DFT results

Task: estimate the r2SCAN result for AgMg2Ga2NOF12 (space group Cm).
Answer: E_form -2.63 eV/atom

Q: What does r2SCAN give for rhombohedral CsRb2Ag3Bi2 intermetallic (space group R-3m)?
A: The E_form is -0.35 eV/atom.

Q: What does r2SCAN give for cubic TaCo2Zn intermetallic (space group Fm-3m)?
A: The E_form is -0.22 eV/atom.

Q: What does r2SCAN give for CuGaSi2 (space group Cmmm)?
A: The E_form is -0.01 eV/atom.

Q: What does r2SCAN+rVV10 give for La2TiWS6 (space group P21)?
A: The E_form is -1.86 eV/atom.

Task: estimate the r2SCAN result for trigonal PdCuC (palladium copper carbide) (space group P3m1).
Answer: E_form 0.79 eV/atom

Q: What does r2SCAN+rVV10 give for monoclinic La2YS5 (lanthanum yttrium sulfide) (space group P2_1/m) (non-spin-polarized)?
A: The E_form is -2.32 eV/atom.

Q: What does r2SCAN give for monoclinic La2PtGe (lanthanum platinum germanide) (space group P2_1/m)?
A: The E_form is -1.10 eV/atom.